DFT results

Task: estimate the VASP (PBEsol) result for SnSe containing 10^17.5 Li atoms/cm³, grown at 400 °C and anion richness 1 (0 = anion-poor, 1 = anion-rich).
Answer: decimal logarithm of the hole number density per cubic centimetre 19.84, acceptor ionisation energy 0.00087 eV, log10 of the solid solubility limit in atoms/cm³ 20.26 and supersaturation of the dopant -0.455 eV

Task: estimate the VASP (PBEsol) result for ZnTe, doped with 10^17.9 cm⁻³ Na, grown at 700 °C with anion share 0.1.
Answer: decimal logarithm of the hole number density per cubic centimetre 17.66, log10 of the compensating charge density in cm⁻³ 16.96, log10 of the solid solubility limit in atoms/cm³ 17.97 and supersaturation of the dopant -0.0128 eV

Q: What does our DFT code (r2SCAN) give for MoSe₂ containing 10^20.6 Ta atoms/cm³, grown at 1100 °C and anion richness 0.65 (0 = anion-poor, 1 = anion-rich)?
A: The decimal logarithm of the hole number density per cubic centimetre is 20.60, the acceptor ionisation energy is 0.0895 eV, the log10 of the solid solubility limit in atoms/cm³ is 20.98 and the supersaturation of the dopant is -0.258 eV.

Q: What does VASP (PBEsol with hybrid band edges) give for GaAs, doped with 10^19.72 cm⁻³ Be, grown at 1000 °C with anion share 0.7?
A: The decimal logarithm of the hole number density per cubic centimetre is 19.71, the log10 of the compensating charge density in cm⁻³ is 17.86 and the supersaturation of the dopant is -0.400 eV.

Task: estimate the HSE06 defect energies in mass action result for 4H-SiC with aluminum doping of 10^20.2 cm⁻³ for a growth temperature of 1900 °C and an anion share of 0.8.
Answer: decimal logarithm of the hole number density per cubic centimetre 19.21, log10 of the compensating charge density in cm⁻³ 17.75 and supersaturation of the dopant 0.229 eV

Task: estimate the DFT code (r2SCAN) result for annealed B-doped Si (B content 10^19.3 cm⁻³, growth temperature 1200 °C, hydrogen pressure during growth 10^0 bar, annealing temperature 600 °C).
Answer: decimal logarithm of the hole number density per cubic centimetre 19.30, acceptor ionisation energy 0.0274 eV, log10 of the solid solubility limit in atoms/cm³ 20.15 and supersaturation of the dopant -0.333 eV

Q: What does VASP (PBEsol with hybrid band edges) give for SnS, doped with 10^20.1 cm⁻³ K, grown at 700 °C with anion share 1 and 10^−2.5 bar of hydrogen, annealed at 275 °C (remark: hydrogen from H2 or its compound with the anion, whichever gives it the lower chemical potential)?
A: The decimal logarithm of the hole number density per cubic centimetre is 20.15, the log10 of the compensating charge density in cm⁻³ is 16.04 and the supersaturation of the dopant is 0.0190 eV.

Q: What does VASP (PBEsol with hybrid band edges) give for GaSe containing 10^17.1 Cd atoms/cm³, grown at 700 °C and anion richness 1 (0 = anion-poor, 1 = anion-rich)?
A: The decimal logarithm of the hole number density per cubic centimetre is 16.31, the log10 of the compensating charge density in cm⁻³ is 16.29 and the supersaturation of the dopant is 0.00264 eV.

Task: estimate the VASP (PBEsol) result for AlSb–GaSb alloy (4% GaSb) doped with Zn to 10^18.5 cm⁻³, grown at 450 °C, anion share 0.5 and a hydrogen partial pressure of 10^−3 bar, with a post-growth anneal at 350 °C.
Answer: decimal logarithm of the hole number density per cubic centimetre 18.50, acceptor ionisation energy 0.0295 eV and supersaturation of the dopant -0.455 eV

Q: What does VASP (PBEsol) give for Ge grown at 700 °C and doped with Ga to 10^20.42 cm⁻³?
A: The decimal logarithm of the hole number density per cubic centimetre is 20.42 and the acceptor ionisation energy is 0.00790 eV.

Task: estimate the VASP (PBEsol with hybrid band edges) result for 4H-SiC, doped with 10^18.3 cm⁻³ Al, grown at 2000 °C with anion share 0.5 and 10^−1 bar of hydrogen, annealed at 1200 °C (remark: hydrogen from H2 or its compound with the anion, whichever gives it the lower chemical potential).
Answer: decimal logarithm of the hole number density per cubic centimetre 16.07, acceptor ionisation energy 0.354 eV, log10 of the compensating charge density in cm⁻³ 15.09, log10 of the solid solubility limit in atoms/cm³ 20.01 and supersaturation of the dopant -1.29 eV

Q: What does HSE (25% exact exchange, 33% in cubic BN) defect energies in mass action give for as-grown diamond (C) with 10^19.5 cm⁻³ B doping (growth temperature 1700 °C)?
A: The decimal logarithm of the hole number density per cubic centimetre is 17.87, the log10 of the solid solubility limit in atoms/cm³ is 19.82 and the supersaturation of the dopant is -0.231 eV.

Task: estimate the VASP (PBEsol with hybrid band edges) result for Si, doped with 10^18.9 cm⁻³ Ga, grown at 1000 °C.
Answer: decimal logarithm of the hole number density per cubic centimetre 18.90 and log10 of the compensating charge density in cm⁻³ 12.84

Q: What does VASP (PBEsol) give for lithium-doped ZnTe containing 25 mol% MgTe, with a dopant concentration of 10^19.5 cm⁻³, grown at 1000 °C and anion share 0.85?
A: The decimal logarithm of the hole number density per cubic centimetre is 19.48 and the acceptor ionisation energy is 0.0853 eV.

Task: estimate the VASP (PBEsol with hybrid band edges) result for niobium-doped WS₂ containing 27 mol% WSe₂, with a dopant concentration of 10^20.7 cm⁻³, grown at 1100 °C and anion share 0.7.
Answer: decimal logarithm of the hole number density per cubic centimetre 20.70, log10 of the solid solubility limit in atoms/cm³ 20.56 and supersaturation of the dopant 0.0928 eV

Q: What does VASP (PBEsol with hybrid band edges) give for WS2, doped with 10^20.7 cm⁻³ Ta, grown at 600 °C with anion share 1 and 10^−4 bar of hydrogen, annealed at 600 °C (remark: hydrogen from H2 or its compound with the anion, whichever gives it the lower chemical potential)?
A: The decimal logarithm of the hole number density per cubic centimetre is 20.70, the acceptor ionisation energy is 0.203 eV and the supersaturation of the dopant is 0.601 eV.